Simulation summary

Q: What does DFT-PBEsol give for the band of the bend of CH bonded to two C and Pt (the 4th highest in wavenumber of 4 such; one mode per cell) at the reacting site after the step Pt(MeCp)Me3 → C9H15Pt* + H* (Pt(MeCp)Me3 dissociates at a C-H bond of the ring's methyl) on Ir(111) (clean) (cell area 1.0 nm²) (remark: such values missed their lab check in r2SCAN+rVV10; the product may have lower forms)?
A: The harmonic wavenumber is 774 cm-1.

Task: estimate the rev-vdW-DF2 result for the band of the torsion of OH bonded to Si (one mode per cell) at the reacting site after the step O-H* + Mo(NMe2)4 → O-Mo(NMe2)3* + HNMe2 on Q³ α-cristobalite SiO$_{2}$(101) surface (4.9 SiOH nm⁻²) (cell area 1.6 nm²) (remark: such values missed their lab check in r2SCAN+rVV10; the product may have lower forms).
Answer: harmonic wavenumber 855 cm-1

Q: What does r2SCAN+rVV10 give for the band of the O-H stretch of OH bonded to Ga (one mode per cell) at the reacting site after the step O-SiH3* + H2O → O-SiH2(OH)* + H2 (earlier: SiH3(NiPr2) binds at O-H and loses NiPr2 as HNiPr2) on amorphous InGaZnO$_{4}$ surface model (OH coverage = 6.9 nm⁻²) (cell area 1.2 nm²) (remark: such values missed their lab check in r2SCAN+rVV10; one small patch, and a learned potential made the glass; the product may have lower forms)?
A: The harmonic wavenumber is 3800 cm-1, the anharmonic wavenumber (Morse estimate) is 3614 cm-1 and the harmonic wavenumber with D in place of H is 2766 cm-1.

Task: estimate the PBEsol at r2SCAN's lattice result for a Ta-for-Hf substitution paired with a C-for-O substitution in hafnia (HfO$_{2}$) in Pca2$_{1}$ (charge +3, at a 3-fold site of O, C1 symmetry, local vibrational mode: the only one) (remark: its lab check passed, but had no case like this).
Answer: harmonic wavenumber 958 cm-1